Simulation summary

PBEsol+D3(BJ) gives AlGaSb2 (aluminum gallium antimonide) in P-4m2, No. 115 an enthalpy of mixing ΔH_mix from the F-43m end members GaSb and AlSb of 3.695 meV per atom.